Simulation summary

formula & case & functional & remark & isotropic O-17 hyperfine coupling constant of the atom with the largest spin density, charge state 0 [MHz] \\
\hline
Zn-on-Al substitutional defect near the amorphous Al$_{2}$O$_{3}$/amorphous InGaZnO$_{4}$ heterointerface & at a depth of 0.4 Å in amorphous Al$_{2}$O$_{3}$ from interface 2, 4-fold coordinated by O & HSE06 & one site in one model; this method missed its lab check & -78.7 \\